DFT results

α-Al2O3, substitutional arsenic impurity at the aluminum site, charge -1, spin 1/2, about C3 symmetry | PBEsol on HSE06 geometries | total aluminum spin population 0.03 electrons | total arsenic spin population 0.61 electrons | total oxygen spin population 0.36 electrons
wurtzite AlN, interstitial nitrogen, charge 0, spin 1/2, about Cs symmetry | r²SCAN on HSE06 geometries | total aluminum spin population 0.06 electrons | total nitrogen spin population 0.94 electrons